r²SCAN predicts that intermetallic Ba₂MgAu₇ in P4̄m2, tetragonal has a mean Bader basin volume (Ba) of 25.8 Å³, a mean Bader basin volume (Mg) of 7.7 Å³ and a mean Bader basin volume (Au) of 26.3 Å³.

r2SCAN+rVV10 gives C5HBrClN3S in P21/c a mean Bader charge (C) of 0.49 e, a mean Bader charge (H) of 0.13 e, a mean Bader charge (N) of -1.31 e, a mean Bader charge (S) of 1.54 e, a mean Bader charge (Br) of -0.01 e and a mean Bader charge (Cl) of -0.20 e.

r2SCAN shifted to the HSE06 gap predicts that Sr2NpO5(OH) in P1 has a refractive index at 589 nm (at 32° from a) of 1.93, a refractive index at 589 nm (at 51° from b) of 2.06 and a refractive index at 589 nm (at 33° from c) of 2.07.

r2SCAN+rVV10 predicts that the 237Np Mössbauer effect in rubidium gallium neptunium sulfide (Rb₂GaNpS₅) in Cmc2₁, orthorhombic has an isomer shift against NpAl2 (Np) of -19 mm/s.

r²SCAN gives intermetallic Mg₄In₃ in Immm, orthorhombic an elastic constant (C44) of 15.1 GPa, an elastic constant (C55) of 23.5 GPa and an elastic constant (C66) of 15.5 GPa.

r²SCAN gives intermetallic LaY₃Au₂ in Pmc2₁, orthorhombic an elastic constant (C11) of 97.0 GPa, an elastic constant (C12) of 48.3 GPa, an elastic constant (C13) of 40.0 GPa, an elastic constant (C22) of 97.2 GPa, an elastic constant (C23) of 53.5 GPa and an elastic constant (C33) of 75.7 GPa.

r2SCAN+rVV10 predicts that cesium tantalum selenide (CsTaSe₃) in P6₃mc, hexagonal has a calculated least direct gap of 0.14 eV and a calculated band gap with spin-orbit coupling of 0.14 eV.

r²SCAN gives Sr2Ca3Rh2 in C2/m a volume of 30 Å³/atom.